[LDA] BN (Fmm2), neutral B vacancy, 24-atom cell, N-rich (remark: doubtful: it includes the strain energy of another functional's geometry): energy of formation = 7.5 eV
[PBE] ordered LuTa0.5Nb0.5O4 (Immm) (remark: doubtful: it includes the strain energy of another functional's geometry): ΔEf = -3.1 eV per atom
[PBE] Ga2NP (P3m1), neutral nitrogen vacancy, supercell size: 36 atoms, reference: pure elements: energy of formation = 1.5 eV
[WC] ordered Mg0.5Cd0.25Zn0.25Te (P3m1), aluminum on the cadmium site, 1/4 substitution (remark: doubtful: the moment doesn't fit the electron count, so bands are partly filled on this k-mesh): total magnetization of the cell = 0.506 μB, largest local spin magnetic moment μ_spin = 0.130 μB
[LDA] NbMoSe3Te (P3m1): density of states N(E) averaged over approximately EF ± 0.4 eV = 0.470 states/eV per atom
[r2SCAN] ordered InP0.75As0.25(010) surface (Cm), thickness t = 6.3 Å: mean distance to the closest neighbouring atom = 2.540 Å, film thickness (nucleus to nucleus) = 4.791 Å, minimum atomic pair distance r_min = 2.496 Å
[r2SCAN] PdNiGe2 (Pmn21), (100) surface, 14.3 Å film: theoretical bandgap energy = 0.0 eV
[r2SCAN] Nb2VCN2 (I4/mmm), neutral niobium antisite on the vanadium site, 30 atoms per supercell: average outward displacement of the defect's nearest neighbors = 0.043 Å, maximum change in position of a host atom = 0.054 Å